First-principles data

With BLYP, we obtain for a V(Sr)^{×} center in Cs2SrCdCl6 (Fm-3m, cubic) (40-atom host supercell, chemical potentials taken from the elemental phases) (remark: doubtful: it includes the strain energy of another functional's geometry) a defect formation energy of 9.24 eV. With SevenNet-l3i5 (machine-learned potential), we obtain for a neutral Hg-on-Cu antisite in CuHgF5 (P-1) (28-atom cell, from the pure elements) a defect formation energy of 1.03 eV. Calculations on a V(Sr)^{×} center in Sr2Au4InGa3 (P-4m2, tetragonal) (30-atom host supercell, chemical potentials taken from the elemental phases) with r²SCAN yield a defect formation energy of 3.47 eV. With optPBE-vdW, we obtain for a Mg(i)^{×} center in RbMgIrCl6 (P312, trigonal) (27-atom host supercell, chemical potentials taken from the elemental phases) (remark: doubtful: it includes the strain energy of another functional's geometry) a defect formation energy of -0.76 eV.